DFT results

According to MACE-MPA-0+D3(BJ) (machine-learned potential), ScAlN2 (C2/m) (+4.5% shear strain between [010] and [100]) has an energy relative to the unstrained cell of 7.444 meV/atom and a shear stress of 5.424 GPa.
At the PET-OMat-S (machine-learned potential) level, MnSnO3 (R3c) (-4.5% biaxial strain in the (0001) plane, other dimensions held) shows an energy relative to the unstrained cell of 67.73 meV/atom and a mean in-plane stress, positive in tension of -21.71 GPa.
According to PBEsol, Ga8P7As (R3) (-1% biaxial strain in the (0001) plane) has an energy relative to the unstrained cell of 2.269 meV/atom and a mean in-plane stress, positive in tension of -1.814 GPa.
At the Tersoff (force field) level, 3C-SiC (F-43m) (+2% equibiaxial strain in (111)) shows an energy relative to the unstrained cell of 14.70 meV/atom and a mean in-plane stress, positive in tension of 10.96 GPa.
At the Tersoff (force field) level, GeSi3 (Cm) (uniaxially strained by +2% along [001], zero transverse strain) shows an energy relative to the unstrained cell of 3.184 meV/atom and a uniaxial stress, positive in tension of 2.220 GPa.
According to PET-MAD-S 1.6 (machine-learned potential), AgCu2AuSn2 (I4mm) (-1% equibiaxial strain in (100)) has an energy relative to the unstrained cell of 1.416 meV/atom and a mean in-plane stress, positive in tension of -1.309 GPa.
At the MACE-MPA-0+D3(BJ) (machine-learned potential) level, NbVO5 (Pnma) (+2.4% equibiaxial strain in (001)) shows an energy relative to the unstrained cell of 8.713 meV/atom and a mean in-plane stress, positive in tension of 3.344 GPa.
According to Stillinger-Weber (force field), Zn5S2Se2Te (R3m) ((0001) plane strained biaxially by +1.6%, remaining dimensions unchanged) has an energy relative to the unstrained cell of 8.213 meV/atom and a mean in-plane stress, positive in tension of 3.451 GPa.